Simulation summary

Co5Zr4Y (#123) / r2SCAN / interband ε2 at 3 eV 17 / interband ε2 at 5 eV 12
Ir2NiCr (#47) / r2SCAN / ρλ along the worst axis 8.62 ×10⁻¹⁶ Ω m² / spin polarization of the current -3 %